mixed H/Cl-terminated Ge(100)-(2×1), made from the one-H-per-dimer-atom surface by replacing 4.7 H per nm² with Cl (A = 1.28 nm² per surface cell) was studied in RPBE//r2SCAN+rVV10 (remark: r2SCAN+rVV10 missed its lab check on level shifts), where its shift of the vacuum level from the unmodified surface, relative to the potential deep in the slab equals 1.27 eV.

Within HSE06//r2SCAN+rVV10, the β-Si3N4(0001) surface with OH and NH densities of 6.0 and 6.0 per nm², after 5.3 HCl per nm² were adsorbed (A = 1.50 nm² per surface cell) (remark: a rebuilt layer, which a real surface needn't reach; the starting surface has a lower form) is found to have a shift of the vacuum level from the unmodified surface, relative to the potential deep in the slab of 0.57 eV.

initially bare rutile GeO2(110), after replacing 0.9 O per nm² by 2 F each (1.07 nm² cell) was studied in r2SCAN+rVV10 (remark: sensitive to the slab's thickness), where its shift of the vacuum level from the unmodified surface, relative to the potential deep in the slab equals 0.24 eV.